Simulation summary

VASP (PBE+U) gives the Ba–O defect in a layer of Ga18In18N36 of thickness 20 nm a level above the valence edge of 0.6068 eV, a barrier to electron capture of 0.234 eV, a log10 of the SRH lifetime of -7.93 s and a log10 of the internal quantum efficiency at 10 A/cm² of -1.45 %.

r2SCAN+rVV10 predicts that the (100) surface of BaIrGe3 (I4mm) has a surface energy of 1.1 J/m2.